formula, symmetry, system, functional, remark, result
(110) MgZn2Zr surface, P4/mmm, 6.5 Å film, HSE06, doubtful: it includes the strain energy of another functional's geometry, surface energy σ 1.3 J/m2
Bi2CaO6, P-31m, -, HSE06, -, electron band mass 0.37 m0
Ca2CdI6, C2/m, "two-dimensional (2D) nanosheet, 1 layer", LDA, -, E_vac − E_CBM 4.1 eV
InPtZr, F-43m, "neutral indium monovacancy (VIn), 24-atom cell", r2SCAN, -, mean density of states in a window of roughly ±0.4 eV centred on E_F 1.098 states/eV per atom
NbNi2Zn3, P4/mmm, -, r2SCAN, -, unit cell dimension a 2.845 angstrom; lattice parameter c 9.630 angstrom; calculated density 8.659 g/cm^3; mean nearest-neighbor separation 2.524 angstrom; smallest interatomic separation 2.463 angstrom
(11-20) Cl6CsSnY surface, P312, 3.6 Å film, HSE12s, -, ionization potential 7.1 eV
Pb4S5SeSn4Te2, Fmm2, -, AM05, doubtful: it includes the strain energy of another functional's geometry, E_f -0.4 eV per atom
O3Sn2, R-3, "two-dimensional (2D) nanosheet, 1 layer", r2SCAN, -, E_vac − E_CBM 2.4 eV
Nb2V3Fe, P63/mmc, "(10-10) surface, 12.9 Å film", r²SCAN+rVV10, -, work function Φ 4.3 eV
AuCu2In4, P-1, -, PBEsol, -, mean density of states in a window of roughly ±0.4 eV centred on E_F 0.354 states/eV per atom
Al2Mo3W2, R-3m, -, HSE06, -, E_f 0.0 eV per atom
Sr4SnP, P4/mmm, "(101) surface, 4.4 Å film", HSE06, -, calculated energy gap 0.0 eV